interstitial Ni in PSG, P/Si = 0.125, defect charge +1, energetically preferred site of each cell, arithmetic mean over cells by r²SCAN (remark: the glass is a bond-switching model) -> Bader charge of Ni 0.78 e, total magnetic moment 1 μ_B
an extra Ni atom in amorphous LaAlO3, charge +2, mean over cells by r²SCAN (remark: a learned potential made the glass; an electronic state is unsure) -> q_Bader(Ni) at the migration saddle 1.14 e, total magnetisation at the diffusion saddle point 2 μ_B, first-neighbor distance of Ni at the saddle point for migration 1.77 Å, E_strain of the glass (transition state of migration) 4.88 eV
interstitial Ni in amorphous ZrO2, defect charge +2, energetically preferred site of each cell, arithmetic mean over cells by r²SCAN (remark: a learned potential made the glass) -> Bader charge of Ni 1.26 e, total magnetic moment 2 μ_B
interstitial Ni in amorphous As2Se3, defect charge +3, energetically preferred site of each cell, arithmetic mean over cells by r²SCAN (remark: a learned potential made the glass; charge or spin leaves the guest in some cells; the guest binds to a flaw of the glass in some cells) -> Bader charge of Ni 0.56 e, total magnetic moment 1 μ_B
Nb4N3 [I4/mmm], vacancy-mediated Ni diffusion, replacing niobium, with a niobium-site vacancy as its partner by r²SCAN -> net atomic charge of Ni from Bader analysis, lowest-energy state -0.22 e, Ni magnetic moment in the lowest-energy configuration 0 μ_B, relaxation volume in the lowest-energy state -4.6 Å^3, d_min(Ni-N) in the lowest-energy configuration 2.41 Å, d_min(Ni-Nb) in the lowest-energy configuration 2.58 Å
Mo3Si [Pm-3n], Ni_i by r²SCAN -> Bader charge on Ni -0.85 e, Ni site moment, m(Ni) 0 μ_B, Ω_rel 16.6 Å^3, minimum Ni-Mo distance 2.19 Å, minimum Ni-Si distance 2.25 Å
ZrSi2 [Cmcm], diffusion of interstitial Ni, with b the longest axis and c the shortest by r²SCAN -> QTAIM (Bader) net atomic charge of Ni at the saddle point -0.79 e, magnetic moment of Ni at the transition state 0 μ_B, relaxation volume ΔV_rel at the transition state 11.7 Å^3, shortest Ni–Si separation in the transition-state geometry 2.18 Å, shortest Ni–Zr separation in the transition-state geometry 2.76 Å
an extra Ni atom in amorphous ZrSiO4, charge 0, mean over cells' lowest sites by r²SCAN (remark: a learned potential made the glass) -> Bader charge of Ni 0.29 e, total magnetic moment 0.0 μ_B
clean NiSi(010) (Pnma setting, b the shortest axis), surface Ni atom (bonded to 4 Si, and to Cl of the adsorbate; 0.1 Å above the adsorbate-free surface's top heavy atom) beside intact adsorbed SiCl2, at a coverage of 0.89/nm² by r2SCAN on r2SCAN+rVV10 geometries (remark: the thin slab distorts; the surface is metastable, as it has a lower form; at best metastable, as a reacted form is lower) -> Bader charge on Ni in the ground state -0.37 e, Q_Bader of Ni (final state, incl. core-hole charge) 0.01 e